Calculated properties

Crystal	Space group	Functional	Calculated electronic band gap [eV]
Cs$_{3}$BAsP	Cc, No. 9	HSE06	2.29